Compound & Symmetry & System & Theory & Remark & Substitutional energy [eV] \\
\hline
zinc-blende cadmium selenide & No. 216 & arsenic at the selenium position ($\mathrm{As_{Se}}$), site fraction 1/16 & DFT (PBEsol) & - & 2.0 \\
SnSi3 & P3m1 & Ga substituting for Sn, 1 in 9 & DFT-LDA & doubtful: it includes the strain energy of another functional's geometry & -0.3 \\